DFT results

We ran PBEsol on Sc2Cu3Zn [P-3m1] (on the lattice of Sc2Ir3Zn) and found that its density of states N(E) averaged over approximately E_F ± 0.2 eV is 0.621 states/eV per atom, its Drude plasma energy ħω_p averaged over directions is 4.572 eV, its intraband plasma energy for polarisation parallel to the basal plane is 4.295 eV, its intraband plasma energy for polarisation parallel to the c axis is 5.081 eV, its direction-averaged resistivity scaling figure of merit (ρ_0λ) is 10.40 10⁻¹⁶ Ω m² and its in-plane ρ_0 × λ (⊥ c) is 11.16 10⁻¹⁶ Ω m². When monoclinic Ta₂PtS₄Se₂ [C2/m] is calculated with r2SCAN+D3(BJ), the frequency of the lowest Γ-point optical mode (negative values denote imaginary frequencies) is 59.87 cm⁻¹. We ran PBEsol on orthorhombic AuMgCsS₂ [Cmme] and found that its Debye temperature from elastic constants is 158.8 K. We ran SevenNet-l3i5 (machine-learned potential) on WZrSi2 [Imm2] and found that its atomic volume is 17 Å3/atom. When orthorhombic ZnCu₂SiS₂Se₂ [Fmm2] (under biaxial strain of -2% in the (001) plane) is calculated with HSE06, the atomic volume is 19 Å3/atom. We ran PBEsol on pyrite-type palladium diselenide (at 16 GPa) and found that its lattice constant a is 5.908 Å, its calculated density is 8.514 g cm⁻³, its average nearest-neighbor distance is 2.453 Å, its minimum first-shell distance around Pd is 2.453 Å, its maximum distance from Pd to its first-shell neighbors is 2.453 Å and its volumetric strain is -11.50 %. Experimentally, PdSe2 (distorted pyrite-type orthorhombic, Pbca) at ambient pressure has a density of 6.77 g/cm³. We ran MACE-MPA-0+D3(BJ) (machine-learned potential) on tetragonal W₂CaSrO₈ [I-4] and found that its atomic volume is 14 Å3/atom. We ran LDA on Ta3W [P2/m] and found that its atomic volume is 17 Å3/atom. When CsRbSr2Bi2 [P4mm] is calculated with PBEsol+D3, the calculated minimum direct energy gap is 0.747 eV. When tetragonal CuIr₅ [P4/mmm] is calculated with PBEsol (remark: without LO-TO splitting), the top zone-centre optical mode is 241 cm⁻¹. We ran PBEsol on TiGeAs [P4/nmm] (remark: without LO-TO splitting) and found that its top zone-centre optical mode is 277 cm⁻¹. When orthorhombic SnPtSe [Pca2₁] is calculated with PBEsol, the frequency of the lowest Γ-point optical mode (negative values denote imaginary frequencies) is 78.70 cm⁻¹, the lattice thermal conductivity (κ_xx + κ_yy + κ_zz)/3 at 300 K is 11.97 W/m-K and the average lattice thermal conductivity of the isotopically pure crystal at 300 K is 12.20 W/m-K. We ran r2SCAN on HgBeC4N4S4 [I-4] (remark: doubtful: two programs disagree under PBEsol) and found that its atomic volume is 19 Å3/atom. We ran r2SCAN on tetragonal InHg₂AgTe₄ [I-42m] and found that its formation energy from the elements is -0.3 eV/atom. We ran PBEsol on orthorhombic Al₂GaAs₃ [Pmn2₁] and found that its atomic volume is 23 Å3/atom. When tetragonal ZnLa₂Ca [P4/mmm] (under biaxial strain of -0.8% in the (100) plane) is calculated with PBEsol, the atomic volume is 31 Å3/atom. When ZrIr2SSe5 [Cm] (at 3 GPa) is calculated with optPBE-vdW, the density of states N(E) averaged over approximately E_F ± 0.2 eV is 0.495 states/eV per atom. When KCdP [P63/mmc] is calculated with vdW-DF3-opt1, the formation energy from the elements is -0.4 eV/atom. We ran PBEsol on triclinic BiSbNb₂O₈ [P-1] and found that its formation energy from the elements is -2.2 eV/atom. We ran r2SCAN on MgSb4O8 [P-1] and found that its frequency of the lowest Γ-point optical mode (negative values denote imaginary frequencies) is -165.9 cm⁻¹. We ran HSE06 on monoclinic ZrNaAsO₅ [C2/c] and found that its calculated band gap is 5.1 eV. We ran r2SCAN on rhombohedral Al₂PSb [R3m] and found that its lattice constant a is 4.113 Å, its cell length c is 20.27 Å, its calculated density is 3.467 g cm⁻³, its average nearest-neighbor distance is 2.452 Å, its minimum first-shell distance around Sb is 2.592 Å and its maximum distance from Sb to its first-shell neighbors is 2.662 Å. We ran PBEsol+DMFT on orthorhombic MnAuCsTe₂ [Cmme] (keeping the CsAuHgTe₂ lattice) and found that its highest long-lived on-site d-electron moment in the paramagnetic (PM) phase is 4.830 Bohr magnetons and its highest instantaneous on-site magnetic moment of the d electrons is 4.848 Bohr magnetons. When Ca4Cu4As2BiSb [Imm2] is calculated with PBEsol, the density of states N(E) averaged over approximately E_F ± 0.4 eV is 0.245 states/eV per atom, the isotropic shear modulus μ (Hill approximation) is 37.20 GPa, the isotropic Young's modulus in the Voigt–Reuss–Hill (VRH) scheme is 92.67 GPa, the highest zone-center phonon frequency of the computed cell is 253.2 cm⁻¹, the Poisson's ratio (Hill) is 0.246 and the v_L (polycrystal) is 4.360 km s⁻¹. We ran r2SCAN on In2NAs [P3m1] and found that its frequency of the lowest Γ-point optical mode (negative values denote imaginary frequencies) is 26.04 cm⁻¹. When tetragonal SnZnZr₄ [I422] is calculated with PET-OMat-S (machine-learned potential), the frequency of the lowest Γ-point optical mode (negative values denote imaginary frequencies) is 61.24 cm⁻¹. When rhombohedral BiLi₂NaI₆ [R3] is calculated with PBEsol, the formation energy from the elements is -1.1 eV/atom. When ZnWSe4 [C2/c] is calculated with rVV10 (remark: without LO-TO splitting), the top zone-centre optical mode is 258 cm⁻¹. When Ru5Ni [P-6m2] (on the lattice of Ru5Pt) is calculated with OFR2, the density of states N(E) averaged over approximately E_F ± 0.2 eV is 1.065 states/eV per atom. When tetragonal AlCuAg [I4mm] is calculated with LDA, the calculated band gap is 0.0 eV. When Pb2GeSi7 [R3m] (on the lattice of Sn2GeSi7) is calculated with SOGGA, the density of states N(E) averaged over approximately E_F ± 0.2 eV is 0.127 states/eV per atom. When Ti2MoAl [P42/mmc] is calculated with PBEsol+DMFT, the highest long-lived on-site d-electron moment in the paramagnetic (PM) phase is 0.251 Bohr magnetons, the highest instantaneous on-site magnetic moment of the d electrons is 1.765 Bohr magnetons and the quasi-particle mass in units of the bare band mass is 1.239.